First-principles data

an extra H atom in amorphous TaN, mean over cells, without zero-point energy / RPBE on rescaled r2SCAN geometries (remark: not checked against measurements; for H in metallic glasses such barriers are mostly above the measured ones; a learned potential made the glass) / activation energy of permeability (per atom, from H2 gas) 1.05 eV / energy barrier to diffusion E_diff 1.22 eV
a 3-layer stack of WSi2N4 in AbBcBbA BcCaCcB CbBaBbC stacking, sites lettered from the bottom, anions in capitals / rev-vdW-DF2 (remark: not checked against measurements) / absolute VBM position (referenced to the vacuum above) -5.204 eV / E_CBM − E_vac (top side) -3.277 eV
O_i in low-density a-InGaZnO4 (ρ = 5.53 g/cm³), at a site where it rests at charge 0 as a peroxide ion, with O bonded to Zn at 1.89 Å, In at 2.10 Å, and O bonded to Ga at 1.88 Å, Zn at 2.13 Å / HISS (remark: a learned potential made the glass; not checked against measurements, and a related check on crystals missed; one site in one model; includes a lasting rearrangement of the glass) / trap depth Ec − Et (0/2-) 1.26 eV / trap level Et − Ev (0/2-) 2.04 eV
SiC [P63mc, #186], 4H structure, (11-20)[0001] shear strain applied, other strain components free to relax / r2SCAN (remark: not checked against measurements; in r2SCAN an instability sets in before the peak) / engineering shear strain at peak shear stress 36.5 %
gaseous RhCl(CO), name: carbonylchlororhodium / ωB97M-V//ωB97X-D3(BJ) (remark: not checked against measurements; a ground state's spin is unsure) / vertical ionization energy 9.68 eV / adiabatic IE 9.11 eV / vertical electron affinity (VEA) 2.55 eV / adiabatic electron affinity Eea 2.71 eV
Cu(111) (clean surface), MoO2Br2 adsorbed, 0.88 nm² periodic slab model / r2SCAN+rVV10 / nearest-neighbor distance from the molecule's Mo to surface Cu 2.64 angstrom / nearest-neighbor distance from the molecule's O to surface Cu 2.05 angstrom / nearest-neighbor distance from the molecule's Br to surface Cu 2.60 angstrom / maximum Mo-Br bond elongation upon adsorption 15 % / Q_Bader(adsorbate) -0.71 e
lone rhodium adatom at a B step on Rh(111) whose edge has zinc in every second site / transition-state theory on r2SCAN+rVV10 with PBEsol's prefactor (remark: this method missed its lab check on barriers; the adatom is metastable, as it's lower once it enters or rearranges the surface; the slab's magnetism may be an artefact; the added element's arrangement is assumed) / edge-diffusion jump rate per path along the base of the step at 25 °C 1100 s⁻¹ / edge-diffusion jump rate per path along the base of the step at 100 °C 78000 s⁻¹ / edge-diffusion jump rate per path along the base of the step at 250 °C 1e+07 s⁻¹ / edge-diffusion jump rate per path along the base of the step at 400 °C 1.5e+08 s⁻¹
the reaction MoO2Cl2* + SiCl3* → MoO2Cl* + SiCl4* on Si-terminated Mo3Si(110) / rev-vdW-DF2 (remark: this method missed its lab check) / activation barrier with respect to the separately adsorbed reactants 1.45 eV